{"formula": "amorphous (Al2O3)0.465(ZrO2)0.45(La2O3)0.085", "xc": "r2SCAN with HSE06's shift", "remark": "a learned potential made the glass", "computed optical band gap (Tauc) [eV]": 5.52, "refractive index at 633 nm": 1.899}
{"formula": "amorphous HfO2–TiO2 (68 mol% HfO2, 32 mol% TiO2)", "xc": "r2SCAN with HSE06's shift", "remark": "a learned potential made the glass", "computed optical band gap (Tauc) [eV]": 4.28, "refractive index at 633 nm": 2.180}